{"formula": "amorphous InGaZnO4 (cooled at 3 K/ps)", "case": "Zn atom (bonded to 4 O; 2.73 Å from the defect) at an O vacancy (charge 0; the missing O was bonded to 3 In and 1 Zn; nearest metals In at 1.4 Å, In at 2.0 Å, In at 2.7 Å, Zn at 2.7 Å and Ga at 3.1 Å)", "xc": "r2SCAN meta-GGA", "remark": "such values missed their lab check; a learned potential made the glass; it may ionize in a larger cell", "⁶⁷Zn quadrupole coupling constant (C_Q) [MHz]": 21.2, "η_Q": 0.63}